Simulation summary

| Compound | Symmetry | System | Functional | Remark | Result |
|---|---|---|---|---|---|
| Fe-Pd compound FePd3 | P63/mmc | Mo incorporated on the Fe sublattice, sublattice concentration 1/6 | PBEsol | - | substitution energy -0.05 eV |
| platinum germanide PtGe2 | Fm-3m | - | r²SCAN | - | lattice constant a 6.015 Å; density 10.39 g/cm³; mean distance to the nearest neighbour 2.605 Å; shortest distance between two atoms 2.605 Å |
| Pt-Ni-Cu-Al compound Pt2Ni3CuAl6 | Amm2 | - | HSE06 | - | density of states within about 0.4 eV of the Fermi level 0.235 states/eV per atom |
| strontium calcium silicide SrCaSi | F-43m | - | MACE-MPA-0 (machine-learned potential) | without LO-TO splitting | highest zone-center phonon 203 cm⁻¹ |
| cadmium indium oxide CdIn2O4 | I41/amd | C incorporated on the O sublattice, sublattice concentration 1/16 | PBEsol+D3(BJ) | doubtful: the moment doesn't fit the electron count, so bands are partly filled on this k-mesh | net spin moment of the cell 2.111 μB; largest spin moment on one atom 1.359 μB |
| scandium zinc nitride Sc3ZnN | Cmcm | (110) facet, 6.3 Å thick film | HISS | doubtful: it includes the strain energy of another functional's geometry | surface energy 1.49 J/m² |
| MgSO4 | I-4 | (100) facet, 10.4 Å thick film | r²SCAN | - | electron affinity 3.00 eV |
| La2Y3SbO8I2 | I4mm | - | HSE06 | - | formation energy -3.03 eV per atom |
| Heusler NbCo2Al | Fm-3m | Sb substituting for Nb, 1 in 8 | MACE-MPA-0 (machine-learned potential) | - | substitution energy 1.35 eV |
| TiMo6 | Fmmm | (100) surface, 7.8 Å film | r²SCAN | - | work function 3.88 eV |
| Zr3TaSe8 | - | neutral Zr vacancy (site 2 of 2) in a sheet, 36-atom cell | PBEsol | - | work function 5.63 eV |
| lanthanum ruthenium iron phosphide LaRuFeP2 | I-4m2 | Zr incorporated on the La sublattice, sublattice concentration 1/5 | r²SCAN+SOC | - | substitution energy 1.94 eV |
| Nb2W2S7Se | P1 | Te incorporated on the S sublattice (site 6 of 7), sublattice concentration 1/28 | HSEsol | - | density of states within about 0.4 eV of the Fermi level 0.339 states/eV per atom |
| Mg-Ti-Rh-Zn compound MgTiRh4Zn2 | P4/mmm | neutral Rh on the Mg site, relative to the pure elements, supercell of 32 atoms | GAM | doubtful: it includes the strain energy of another functional's geometry | formation energy 1.53 eV |
| In6Se3S5 | R3m | - | r²SCAN | - | lattice constant a 7.954 Å; lattice constant c 19.54 Å |
| Cs2Rb2Na8As3P | Fmm2 | - | PBEsol | doubtful: the gap is so narrow that the bands may be crossed or inverted | theoretical band gap 0.10 eV |